{"compound": "LaFe3", "space_group": "Cmcm", "method": "r2SCAN", "ρ_calc [g/cc]": 7.03, "energy relative to competing phases [meV per atom]": 224, "crystal binding energy relative to isolated atoms [eV/atom]": 4.26, "DOS(EF) [per eV per atom]": 0.68}
{"compound": "orthorhombic CoAsP", "space_group": "Pbca", "method": "r2SCAN", "ρ_calc [g/cc]": 6.51, "energy relative to competing phases [meV per atom]": 20, "crystal binding energy relative to isolated atoms [eV/atom]": 4.04}
{"compound": "monoclinic Cs3Ti10O10N5", "space_group": "C2/m", "method": "r2SCAN", "ρ_calc [g/cc]": 4.99, "energy relative to competing phases [meV per atom]": 13, "crystal binding energy relative to isolated atoms [eV/atom]": 6.18, "DOS(EF) [per eV per atom]": 0.35}
{"compound": "triclinic TlAgMg3Te5", "space_group": "P1", "method": "r2SCAN+rVV10", "ρ_calc [g/cc]": 5.02, "energy relative to competing phases [meV per atom]": 57, "crystal binding energy relative to isolated atoms [eV/atom]": 2.99}
{"compound": "rhombohedral ClO3F", "space_group": "R3m", "method": "r2SCAN+rVV10", "ρ_calc [g/cc]": 2.16, "energy relative to competing phases [meV per atom]": 81, "crystal binding energy relative to isolated atoms [eV/atom]": 2.34, "experimental value": "ClO3F (tetragonal): density = 2.18 g/cm³ (at liquid air temperature, X-ray diffraction)"}
{"compound": "KCr6Te8", "space_group": "P-3", "method": "r2SCAN", "ρ_calc [g/cc]": 5.70, "energy relative to competing phases [meV per atom]": 36, "crystal binding energy relative to isolated atoms [eV/atom]": 3.16, "DOS(EF) [per eV per atom]": 0.37}
{"compound": "Ni37Os2O40", "space_group": "P1", "method": "r2SCAN+U", "ρ_calc [g/cc]": 7.19, "energy relative to competing phases [meV per atom]": 68}
{"compound": "hexagonal Zr16N16H", "space_group": "P-6m2", "system": "spin-unpolarized", "method": "r2SCAN", "ρ_calc [g/cc]": 7.19, "crystal binding energy relative to isolated atoms [eV/atom]": 7.03, "DOS(EF) [per eV per atom]": 0.162}
{"compound": "LiMg2CdAlS5", "space_group": "Cc", "method": "r2SCAN+rVV10", "ρ_calc [g/cc]": 2.71, "energy relative to competing phases [meV per atom]": 48, "crystal binding energy relative to isolated atoms [eV/atom]": 3.94}
{"compound": "trigonal YAl3S6", "space_group": "P-31c", "method": "r2SCAN", "ρ_calc [g/cc]": 1.81, "energy relative to competing phases [meV per atom]": 21, "crystal binding energy relative to isolated atoms [eV/atom]": 4.78}
{"compound": "cubic germanium(II) telluride", "method": "optB86b-vdW", "ρ_calc [g/cc]": 6.25, "experimental value": "density = 6.14 g/cm³ (halite)"}
{"compound": "hexagonal FeCr7N16", "space_group": "P-6m2", "method": "r2SCAN", "ρ_calc [g/cc]": 5.68, "energy relative to competing phases [meV per atom]": 281}
{"compound": "tetragonal PaTa2", "space_group": "I4/mmm", "method": "r2SCAN", "ρ_calc [g/cc]": 16.34, "energy relative to competing phases [meV per atom]": 78, "crystal binding energy relative to isolated atoms [eV/atom]": 7.36, "DOS(EF) [per eV per atom]": 1.36}
{"compound": "rhombohedral LiTlBa2Mg4Mo2O8(PO4)4", "space_group": "R3", "method": "r2SCAN+rVV10", "ρ_calc [g/cc]": 4.49, "crystal binding energy relative to isolated atoms [eV/atom]": 5.54}
{"compound": "Fe2As", "space_group": "P4/nmm", "method": "r2SCAN", "ρ_calc [g/cc]": 7.39, "crystal binding energy relative to isolated atoms [eV/atom]": 4.10, "DOS(EF) [per eV per atom]": 0.433}
{"compound": "rhombohedral LuHfN2", "space_group": "R-3m", "method": "PBEsol", "ρ_calc [g/cc]": 13.14, "energy relative to competing phases [meV per atom]": -18, "DOS(EF) [per eV per atom]": 0.21}
{"compound": "scheelite-type lutetium(III) phosphate", "method": "r2SCAN", "ρ_calc [g/cc]": 7.18, "energy relative to competing phases [meV per atom]": 78, "crystal binding energy relative to isolated atoms [eV/atom]": 6.36, "experimental value": "LuPO4 (I41/amd): density = 6.53 g/cm³"}
{"compound": "orthorhombic TaPd4PtAu2Bi", "space_group": "Amm2", "method": "PBEsol", "ρ_calc [g/cc]": 14.64, "energy relative to competing phases [meV per atom]": 50, "DOS(EF) [per eV per atom]": 0.36}
{"compound": "hexagonal Y2CuPO2", "space_group": "P63/mmc", "method": "r2SCAN", "ρ_calc [g/cc]": 5.50, "energy relative to competing phases [meV per atom]": 8, "crystal binding energy relative to isolated atoms [eV/atom]": 6.12}
{"compound": "LiZnBeAlS4", "space_group": "Pc", "method": "r2SCAN", "ρ_calc [g/cc]": 2.70, "energy relative to competing phases [meV per atom]": 19, "crystal binding energy relative to isolated atoms [eV/atom]": 4.04}
{"compound": "Fe2BeAl3", "space_group": "Fd-3m", "method": "r2SCAN", "ρ_calc [g/cc]": 4.45, "energy relative to competing phases [meV per atom]": 42, "crystal binding energy relative to isolated atoms [eV/atom]": 4.19, "DOS(EF) [per eV per atom]": 0.48}
{"compound": "monoclinic Cs2TlInBr6", "space_group": "P21/c", "method": "r2SCAN+rVV10", "ρ_calc [g/cc]": 4.68, "energy relative to competing phases [meV per atom]": 22, "crystal binding energy relative to isolated atoms [eV/atom]": 2.98}
{"compound": "Cs2AuH2", "space_group": "R-3m", "method": "r2SCAN+rVV10", "ρ_calc [g/cc]": 3.54, "energy relative to competing phases [meV per atom]": 103, "crystal binding energy relative to isolated atoms [eV/atom]": 2.22, "DOS(EF) [per eV per atom]": 0.49}
{"compound": "K4Ge2Te", "space_group": "Fd-3m", "method": "r2SCAN+rVV10", "ρ_calc [g/cc]": 2.47, "energy relative to competing phases [meV per atom]": 142, "crystal binding energy relative to isolated atoms [eV/atom]": 2.58}